DFT results

Q: What does DFT (r2SCAN) give for Ti$_2$CuPd$_5$ (space group I4/mmm) ((001)-plane biaxial strain: -2.4%) (remark: doubtful: two programs disagree under PBEsol)?
A: The density of states within about 0.2 eV of the Fermi level is 0.669 states/eV per atom.

Task: estimate the vdW-DF2 result for ordered GaP$_{0.5}$As$_{0.5}$ (space group P3m1) ((0001)-plane biaxial strain: +1%).
Answer: energy relative to the unstrained cell 1.818 meV/atom and mean in-plane stress, positive in tension 1.179 GPa

Task: estimate the DFT (r2SCAN) result for TaZr2 (space group Cmmm).
Answer: density of states within about 0.2 eV of the Fermi level 1.707 states/eV per atom, Drude plasma energy (mean over directions) 5.463 eV and resistivity times mean free path, ρλ (mean over directions) 6.422 10⁻¹⁶ Ω m²

Task: estimate the SCAN result for LiCa$_2$Mg$_3$Au$_6$ (space group Cmmm) (remark: doubtful: it includes the strain energy of another functional's geometry).
Answer: energy of mixing from CaMgAu2 and LiMgAu2 in the P4/mmm structure 18.49 meV/atom

Task: estimate the DFT (PBEsol) result for Ta$_4$SiC$_2$As (space group P$\bar{6}$m2).
Answer: phonon-limited resistivity at 300 K 19.2 μΩ cm

Task: estimate the DFT (PBEsol) result for RbKLi2Se2 (space group P4mm).
Answer: elastic constant C13 16.58 GPa, elastic constant C33 35.19 GPa, elastic constant C44 12.00 GPa, Poisson's ratio (Hill average) 0.249, longitudinal speed of sound in a polycrystal 3.663 km/s and transverse speed of sound in a polycrystal 2.118 km/s

Task: estimate the DD-r2SCANH result for ordered In$_{0.25}$Ga$_{0.25}$Al$_{0.5}$N (space group I$\bar{4}$).
Answer: calculated band gap 3.80 eV

Q: What does DFT (r2SCAN) give for ScPOTeSe$_2$ (space group P1) (fixed AlPOTeSe$_2$ cell) (remark: doubtful)?
A: The static dielectric constant is 10.1.

Task: estimate the SevenNet-0 (machine-learned potential) result for ordered Mg$_{0.2}$Cd$_{0.2}$Zn$_{0.6}$Te (space group R3m).
Answer: shear modulus (Hill average) 13.23 GPa, Young's modulus (Hill average) 35.71 GPa, elastic constant C11 58.62 GPa, elastic constant C12 32.31 GPa, elastic constant C13 27.19 GPa and elastic constant C33 65.75 GPa

Task: estimate the hybrid DFT (HSE06) result for Ba$_2$GaVO$_6$ (space group Fm$\bar{3}$m) (fixed Ba$_2$GaTaO$_6$ cell).
Answer: calculated smallest direct gap 2.749 eV

Task: estimate the AM05 result for BaSnS$_3$ (space group C2/m).
Answer: formation energy -1.05 eV/atom

Q: What does MACE-MPA-0 (machine-learned potential) give for LiRuAs (space group P$\bar{6}$2m)?
A: The elastic constant C44 is 45.65 GPa, the Poisson's ratio (Hill average) is 0.323, the longitudinal speed of sound in a polycrystal is 4.605 km/s, the transverse speed of sound in a polycrystal is 2.354 km/s and the elastic Debye temperature is 325.5 K.